Computed values

CoV in #221 was studied in r²SCAN, where its density of states within about 0.2 eV of the Fermi level equals 0.510 states/eV per atom, its mean Fermi velocity equals 3.108 10⁵ m/s, its spin polarisation near the Fermi level equals 68.31 % and its largest spin moment on one atom equals 1.545 μB.
Zn3S2Se in #160 was studied in DSH, where its computed band gap equals 3.27 eV.
Within HSE, CuAl in P6/mmm (on the lattice of NiAl) is found to have a computed band gap of 0.00 eV. Experiment gives unstrained CuAl (C2/m) a band gap of 0 eV (metallic, no gap).
Within PBEsol+D3(BJ), LaCuAl2Ga in #107 (-1.5% (001) biaxial strain) is found to have a volume of 18.0 Å³/atom.
Within GGA-PBEsol, NbSe in P-6m2 (on the lattice of NbS) is found to have a lowest optical phonon at the zone centre (negative if imaginary) of 324.8 cm⁻¹.
Within r2SCAN+D3(BJ), Ca2LaO2 in #166 is found to have a formation energy of -2.44 eV/atom.
HgZn3Se2Te2 in #160 (+2% uniaxial deformation along [1-100]) was studied in MACE-MPA-0 (machine-learned potential), where its volume equals 28.6 Å³/atom.
Within r²SCAN, BaMgAg2V2O8 in P-3 (+1.5% uniaxial strain along [1-100]) is found to have a volume of 13.6 Å³/atom.
In2GaAl3P6 in #21 was studied in PET-MAD-S 1.6 (machine-learned potential), where its elastic Debye temperature equals 397.5 K.
CaMg2Se3 in #164 was studied in HSE, where its computed smallest direct gap equals 3.463 eV.
Within GGA-PBEsol, CaHfNi2 in #123 is found to have a formation energy of -0.29 eV/atom.
CuYTe2 in #122 was studied in HSE (remark: doubtful), where its hole mass (harmonic mean over directions) equals 2.367 m_e.
Within PET-MAD-S 1.6 (machine-learned potential), Na2LiAg3C6 in R32 (+1.5% uniaxial strain along [11-20]) is found to have a volume of 19.9 Å³/atom.
AcScTeO6 in #149 was studied in PBEsol+D3(BJ), where its computed band gap equals 2.98 eV.
Within HISS, V2Al in #63 is found to have a volume of 13.5 Å³/atom.
Within HSE, alpha-SnS in Pnma (-0.75% uniaxial strain along [010]) is found to have a longest distance from S to its first shell of neighbours of 2.638 Å and a mean transverse strain of 0.382 %.
B11 TiAg in P4/nmm was studied in GAM (remark: doubtful), where its mean Fermi velocity equals 3.470 10⁵ m/s.
Within GGA-PBEsol, 2H-ScCuO2 (+2% strain along the [0001] axis, no transverse cell relaxation) is found to have a lowest optical phonon at the zone centre (negative if imaginary) of 60.47 cm⁻¹, a mean electronic relative permittivity of 6.075, a long-wavelength refractive index (mean over directions) of 2.465 and a birefringence (extraordinary less ordinary index) of -0.148.
LaCuAl3 in #107 was studied in GGA-PBEsol, where its volume equals 19.2 Å³/atom.
CaRu2SiGe in I4mm (on the lattice of CaCo2SiGe) was studied in HSE, where its density of states within about 0.2 eV of the Fermi level equals 0.428 states/eV per atom.
Y2ScCu2AgO6 in #5 was studied in MACE-MPA-0+D3(BJ) (machine-learned potential), where its bulk modulus equals 113 GPa.
Ti7MnGe4 in #12 (+0.8% (001) biaxial strain) was studied in DFT-LDA, where its density of states within about 0.4 eV of the Fermi level equals 0.739 states/eV per atom.
BeHgS2 in #115 was studied in GGA-PBEsol, where its formation energy equals -0.58 eV/atom.
Within PBEsol+U, LiAuMoO4 in #82 is found to have a mean electron effective mass of 0.82 m_e.